Computed values

Fe2TeSO8F2 (C2) by SevenNet-0 (machine-learned potential) (remark: not the ground state) => average volume per atom 13.5 Å³ per atom
Cd2HgZnTe4 (P3m1) by DFT (PBEsol) => computed maximum bandgap in the neighbourhood of the Fermi energy 0.204 eV, computed E_gap (HOMO-LUMO) 0.204 eV
Ti2SeS (#187), (11-20) surface plane, d_slab = 9.8 Å by DFT (r2SCAN) => WF 3.83 eV
CoCuAl (#107), (110) surface plane, d_slab = 6.0 Å by DFT (PBEsol) => computed energy band gap 0.00 eV
In3Ga2Sb5 (C2), (100) surface, 10.1 Å film by DFT (PBE) => valence band maximum below the vacuum level 4.82 eV
Sn2GeSiO8 (#44) by DFT (LDA) => ΔEf -2.11 eV/atom
Zn2SeS (#115) by hybrid DFT (HSE06) => computed energy band gap 2.83 eV
Sc3Al2N5 (#12) by PET-OMAD-S (machine-learned potential) => average volume per atom 10.1 Å³ per atom
Hf3Co2Ge3 (#63), (001) surface plane, d_slab = 6.6 Å by DFT (PBEsol) => D(E) averaged from about 0.2 eV below to about 0.2 eV above EF 0.968 states/eV per atom
MgZnGe4O10 (#38) by rigid-ion Morse (force field) => K0 186 GPa
rock-salt SnSe (Fm-3m), (110) surface, 10.5 Å film by hybrid DFT (HSE06) => WF 4.26 eV [experiment: SnSe (Pnma): work function = 3.9 eV]
HfTaN2 (P-6m2) by DFT (PBE) => D(E) averaged from about 0.4 eV below to about 0.4 eV above EF 0.342 states/eV per atom